VMg4O5 (I4/m), temperature: 300, grain: 20 / r2SCAN+U / four-phonon contribution to the total scattering rate of heat-carrying phonons at 300 K (BTE, r2SCAN+U) 5.9 % / phonon mean free path at 50% cumulative lattice thermal conductivity at 300 K (BTE, r2SCAN+U) 72.1 nm
V8Pt13O42 (C2/m), temperature: 300, grain: 50 / r2SCAN+U / four-phonon contribution to the total scattering rate of heat-carrying phonons at 300 K (BTE, r2SCAN+U) 4.1 % / phonon mean free path at 50% cumulative lattice thermal conductivity at 300 K (BTE, r2SCAN+U) 128.4 nm
VMgO2 (P4/mmm), temperature: 300 / r2SCAN+U / four-phonon contribution to the total scattering rate of heat-carrying phonons at 300 K (BTE, r2SCAN+U) 9.8 % / phonon mean free path at 50% cumulative lattice thermal conductivity at 300 K (BTE, r2SCAN+U) 39.1 nm / r2SCAN+U isotope effect P = κ_pure/κ_nat − 1 on the lattice thermal conductivity at 300 K 3.7 %
Cu5Cs3O4 (P2_1/c) / r2SCAN+U / four-phonon contribution to the total scattering rate of heat-carrying phonons at 300 K (BTE, r2SCAN+U) 12.6 %
VO (Cmcm), temperature: 300 / r2SCAN+U / four-phonon contribution to the total scattering rate of heat-carrying phonons at 300 K (BTE, r2SCAN+U) 4.0 % / phonon mean free path at 50% cumulative lattice thermal conductivity at 300 K (BTE, r2SCAN+U) 50.9 nm
NpRb2O4 (I4/mmm), temperature: 300 / r2SCAN+U / four-phonon contribution to the total scattering rate of heat-carrying phonons at 300 K (BTE, r2SCAN+U) 14.0 % / phonon mean free path at 50% cumulative lattice thermal conductivity at 300 K (BTE, r2SCAN+U) 9.3 nm
orthorhombic Ta2CuO6, temperature: 300 / r2SCAN+U / four-phonon contribution to the total scattering rate of heat-carrying phonons at 300 K (BTE, r2SCAN+U) 8.0 % / phonon mean free path at 50% cumulative lattice thermal conductivity at 300 K (BTE, r2SCAN+U) 26.5 nm
Cu30BaO16 (C222), temperature: 300 / r2SCAN+U / four-phonon contribution to the total scattering rate of heat-carrying phonons at 300 K (BTE, r2SCAN+U) 18.5 % / phonon mean free path at 50% cumulative lattice thermal conductivity at 300 K (BTE, r2SCAN+U) 2.6 nm
Ni2SiO4 spinel, temperature: 300 / r2SCAN+U / four-phonon contribution to the total scattering rate of heat-carrying phonons at 300 K (BTE, r2SCAN+U) 3.0 % / phonon mean free path at 50% cumulative lattice thermal conductivity at 300 K (BTE, r2SCAN+U) 128.1 nm / r2SCAN+U isotope effect P = κ_pure/κ_nat − 1 on the lattice thermal conductivity at 300 K 2.7 %
KTlTi2V2O10 (Pna21), temperature: 300 / r2SCAN+U / four-phonon contribution to the total scattering rate of heat-carrying phonons at 300 K (BTE, r2SCAN+U) 14.0 % / phonon mean free path at 50% cumulative lattice thermal conductivity at 300 K (BTE, r2SCAN+U) 1.1 nm
NiMnC2O6 (R-3), temperature: 300 / r2SCAN+U / four-phonon contribution to the total scattering rate of heat-carrying phonons at 300 K (BTE, r2SCAN+U) 7.0 % / phonon mean free path at 50% cumulative lattice thermal conductivity at 300 K (BTE, r2SCAN+U) 21.9 nm
FeOF (Pmn2_1), temperature: 300, grain: 50 / r2SCAN+U / four-phonon contribution to the total scattering rate of heat-carrying phonons at 300 K (BTE, r2SCAN+U) 7.6 % / phonon mean free path at 50% cumulative lattice thermal conductivity at 300 K (BTE, r2SCAN+U) 10.5 nm / ratio of polycrystalline (50 nm grains) to single-crystal lattice thermal conductivity at 300 K in r2SCAN+U 72 %
Mg6Ni3Mn2O12 (C2), temperature: 300 / r2SCAN+U / four-phonon contribution to the total scattering rate of heat-carrying phonons at 300 K (BTE, r2SCAN+U) 3.5 % / phonon mean free path at 50% cumulative lattice thermal conductivity at 300 K (BTE, r2SCAN+U) 53.4 nm
Pt2NiMgO6 (R3), temperature: 300 / r2SCAN+U / four-phonon contribution to the total scattering rate of heat-carrying phonons at 300 K (BTE, r2SCAN+U) 2.2 % / phonon mean free path at 50% cumulative lattice thermal conductivity at 300 K (BTE, r2SCAN+U) 162.8 nm
double perovskite CuSr2TeO6, temperature: 300 / r2SCAN+U / four-phonon contribution to the total scattering rate of heat-carrying phonons at 300 K (BTE, r2SCAN+U) 13.6 % / phonon mean free path at 50% cumulative lattice thermal conductivity at 300 K (BTE, r2SCAN+U) 11.6 nm
Rh2AlFe2LiO8 (P4_32_12), temperature: 300, grain: 50 / r2SCAN+U / four-phonon contribution to the total scattering rate of heat-carrying phonons at 300 K (BTE, r2SCAN+U) 2.2 % / phonon mean free path at 50% cumulative lattice thermal conductivity at 300 K (BTE, r2SCAN+U) 238.7 nm / ratio of polycrystalline (50 nm grains) to single-crystal lattice thermal conductivity at 300 K in r2SCAN+U 23 %
FeGeO3F (Amm2), temperature: 300, grain: 20 / r2SCAN+U / four-phonon contribution to the total scattering rate of heat-carrying phonons at 300 K (BTE, r2SCAN+U) 11.4 % / phonon mean free path at 50% cumulative lattice thermal conductivity at 300 K (BTE, r2SCAN+U) 15.7 nm
V3AlKO8 (Cm), temperature: 300 / r2SCAN+U / four-phonon contribution to the total scattering rate of heat-carrying phonons at 300 K (BTE, r2SCAN+U) 7.4 % / phonon mean free path at 50% cumulative lattice thermal conductivity at 300 K (BTE, r2SCAN+U) 19.1 nm
Mo6ScGd7O30 (R-3), temperature: 300 / r2SCAN+U / four-phonon contribution to the total scattering rate of heat-carrying phonons at 300 K (BTE, r2SCAN+U) 11.8 % / phonon mean free path at 50% cumulative lattice thermal conductivity at 300 K (BTE, r2SCAN+U) 9.2 nm
Mg3VO4 (I4/mmm), temperature: 300 / r2SCAN+U / four-phonon contribution to the total scattering rate of heat-carrying phonons at 300 K (BTE, r2SCAN+U) 6.9 % / phonon mean free path at 50% cumulative lattice thermal conductivity at 300 K (BTE, r2SCAN+U) 92.3 nm
WCu3O6 (Pa-3), temperature: 300 / r2SCAN+U / four-phonon contribution to the total scattering rate of heat-carrying phonons at 300 K (BTE, r2SCAN+U) 14.0 % / phonon mean free path at 50% cumulative lattice thermal conductivity at 300 K (BTE, r2SCAN+U) 42.1 nm
Cr3Tm9Sb4O28 (P2), temperature: 300 / r2SCAN+U / four-phonon contribution to the total scattering rate of heat-carrying phonons at 300 K (BTE, r2SCAN+U) 22.9 % / phonon mean free path at 50% cumulative lattice thermal conductivity at 300 K (BTE, r2SCAN+U) 23.0 nm
calcite-type CrBO3, temperature: 300 / r2SCAN+U / four-phonon contribution to the total scattering rate of heat-carrying phonons at 300 K (BTE, r2SCAN+U) 2.7 % / phonon mean free path at 50% cumulative lattice thermal conductivity at 300 K (BTE, r2SCAN+U) 73.9 nm
V2ThCaO8 (I-4m2) / r2SCAN+U / four-phonon contribution to the total scattering rate of heat-carrying phonons at 300 K (BTE, r2SCAN+U) 6.6 %